First-principles data

1. ordered TlBr0.5I0.5 (P4/mmm, no. 123): PET-OMAD-S (machine-learned potential) elastic constant C44 2.12 GPa
2. AsINb (P-6m2, no. 187): rev-vdW-DF2 density 6.953 g/cm³, mean distance to the nearest neighbour 2.734 Å, lattice constant a 3.506 Å, lattice constant c 13.22 Å, mean distance from the As site to its 4 nearest neighbours 2.815 Å